Calculated properties

crystal & symmetry & theory & result \\
\hline
orthorhombic AuGaTe$_2$ & No. 72 & r²SCAN+rVV10 & calculated layer band gap 1.31 eV; calculated layer band gap with spin-orbit coupling 1.20 eV \\
hexagonal indium monoselenide & No. 187 & r²SCAN+rVV10 & calculated layer band gap 2.06 eV; calculated layer least direct gap 2.13 eV \\
triclinic calcium metaborate tetrahydrate & No. 2 & HSE06 & calculated layer band gap 6.17 eV \\
rhombohedral Zr$_2$PSe$_2$ & No. 166 & r²SCAN+rVV10 & calculated layer band gap 0.00 eV \\
ThS2Br2 & C2/m & HSE06 & calculated layer band gap 3.34 eV \\
monoclinic CuPd$_3$O$_8$ & No. 12 & HSE06 & calculated layer band gap 1.06 eV \\
monoclinic IrBrCl$_2$ & No. 12 & HSE06 & calculated layer band gap 3.33 eV \\
monoclinic TiSnO$_3$ & No. 11 & HSE06 & calculated layer band gap 3.75 eV \\
BSe & R3m & r²SCAN+rVV10 & calculated layer band gap 2.96 eV; calculated layer least direct gap 3.59 eV \\
trigonal TlS$_2$O$_6$F$_2$ & No. 147 & HSE06 & calculated layer band gap 1.36 eV \\
triclinic La$_2$Te$_5$O$_{13}$ & No. 2 & HSE06 & calculated layer band gap 4.40 eV \\
monoclinic PtP$_2$S$_6$ & No. 5 & HSE06 & calculated layer band gap 2.15 eV \\